CH2(a) → CH(a) + H(a) on the Mo(110) facet / harmonic transition-state theory on optB88-vdW//rev-vdW-DF2 (remark: the same calculation in rev-vdW-DF2 missed its lab check on barriers) / log10 of the forward rate constant in s⁻¹ (200 °C): 11.0 / log10 of the forward rate constant in s⁻¹ (300 °C): 11.2 / log10 of the forward rate constant in s⁻¹ (400 °C): 11.4 / log10 of the backward rate constant in s⁻¹ (300 °C, per site at unit coverages): 4.6
reaction (MeCp)* → cyclo[C(CH2)CHCHCHCH]* + H* on Ru(0001) / harmonic transition-state theory on rev-vdW-DF2 (remark: this method missed its lab check on barriers) / log10 of the forward rate constant in s⁻¹ (200 °C): 11.7 / log10 of the forward rate constant in s⁻¹ (300 °C): 11.9 / log10 of the forward rate constant in s⁻¹ (400 °C): 12.0 / log10 of the backward rate constant in s⁻¹ (300 °C, per site at unit coverages): 6.6